{"compound": "cubic ordered AlSb0.25As0.75", "space_group": "P-43m", "system": "Sn_{Sb}, 1 in 4", "method": "r2SCAN+D3(BJ)", "remark": "doubtful: it includes the strain energy of another functional's geometry", "substitutional energy [eV]": 1.81}